Computed values

Q: What does r2SCAN+D3(BJ) give for NbVS₅ in #11?
A: The highest zone-centre vibration of the computed cell is 532.4 cm⁻¹ and the energy of mixing from V2S5 and Nb2S5 in the P21/m structure is 18.29 meV/atom.

Q: What does rigid-ion Morse (force field) give for Zn₂SnGe₂O₈ in #12?
A: The highest zone-centre vibration of the computed cell is 860.2 cm⁻¹.

Task: estimate the DFT (PBEsol) result for AuCrS2 in R-3m (+2% biaxial strain in the (10-10) plane, other dimensions held).
Answer: highest zone-centre vibration of the computed cell 388.4 cm⁻¹, largest spin moment on one atom 2.724 μB, energy relative to the unstrained cell 12.98 meV/atom and mean in-plane stress, positive in tension 5.415 GPa

Q: What does r2SCAN meta-GGA give for Ba₂AlInO₅ in #42?
A: The highest zone-centre vibration of the computed cell is 815.8 cm⁻¹.

Q: What does r2SCAN+D4 give for Mg2TeSe in P4/mmm?
A: The highest zone-centre vibration of the computed cell is 247.7 cm⁻¹.

Q: What does EAM (force field) give for TiMo3 in Immm?
A: The highest zone-centre vibration of the computed cell is 291.4 cm⁻¹.

Q: What does r2SCAN+rVV10 give for Sn2SeS in Pmc21?
A: The highest zone-centre vibration of the computed cell is 271.9 cm⁻¹.

Q: What does SevenNet-0 (machine-learned potential) give for Ag₂Sn in #63 (remark: doubtful: it relaxed to a cell whose proportions differ from the given one's by over 8%)?
A: The highest zone-centre vibration of the computed cell is 122.1 cm⁻¹.

Q: What does rVV10 give for CdSn₂IBr₅ in #8?
A: The highest zone-centre vibration of the computed cell is 142.1 cm⁻¹.

Task: estimate the HSE06 hybrid DFT result for CsTlTaSI5 in Imm2.
Answer: highest zone-centre vibration of the computed cell 500.0 cm⁻¹

Q: What does r2SCAN meta-GGA give for LaY5Sc2O12 in P1?
A: The highest zone-centre vibration of the computed cell is 624.3 cm⁻¹ and the energy of mixing from Y3ScO6 and La3ScO6 in the R-3 structure is 8.219 meV/atom.

Task: estimate the r2SCAN meta-GGA result for KHBrI in #1.
Answer: highest zone-centre vibration of the computed cell 1744 cm⁻¹